Calculations on a Zr atom (bonded to 6 O at 1.96 to 2.43 Å; 2.6 Å from the defect's centre; 1.5 Å into the orthorhombic Hf0.5Zr0.5O2 from the interface) at an O vacancy with added 2 H (charge +4; 0.4 Å into the amorphous SiO2 from the interface) in a stack of orthorhombic-phase (100) Hf₀.₅Zr₀.₅O₂ on top of a-SiO₂ with r2SCAN ΔSCF on HSE06 geometries (remark: atoms' shifts narrowly missed their lab check; one small model of the interface; the alloy is an ordered stand-in; the passivant doesn't stay bonded at the defect; a final state kept from drawing electrons into an empty level) yield a Zr 3d core-level binding energy shift, referenced to the mean line inside orthorhombic Hf₀.₅Zr₀.₅O₂ without the defect of 1.58 eV.
With HSE06 ΔSCF on r2SCAN geometries, we obtain for an Al–La defect pair (AlZr–LaZr) in monoclinic zirconium dioxide (charge -2, atom: Zr with 7 O at 2.07 to 2.33 Å, 3.3 Å from the defect) (remark: such values missed their lab check, which had only other elements) a Zr 3d core-level binding energy shift from the defect-free crystal of -0.70 eV.
Calculations on an Al–Zr defect pair (AlSc–ZrSc) in bixbyite scandia (charge +1, on the Sc site with 6 O at 2.12 Å and the Sc site with 6 O at 2.08 to 2.16 Å, atom: Zr with 6 O at 2.06 to 2.16 Å, part of the defect) with PBEsol ΔSCF on r2SCAN geometries (remark: such values missed their lab check, which had only other elements) yield a ΔEB(Zr 3d) relative to Zr_Sc (q = +1) of -0.01 eV.
Calculations on N on O's site next to Ta on Hf's site in HfZrO4 [Pc] (polar orthorhombic phase, Hf and Zr in alternate (001) planes, charge 0, on the O site with 2 Hf at 2.13 to 2.25 Å and 2 Zr at 2.13 to 2.26 Å, atom: Zr with 6 O at 2.05 to 2.28 Å and 1 N at 2.12 Å, 2.1 Å from the defect) with HSE06 ΔSCF on r2SCAN geometries (remark: such values missed their lab check, which had only other elements) yield a Zr 3d core-level binding energy shift from the defect-free crystal of -0.42 eV.